Calculated properties

rhombohedral zirconium titanium nitride (ZrTiN2) in R-3m, No. 166, (10-10) face, 3.6 Å film
functional: PBE
work function: 2.13 eV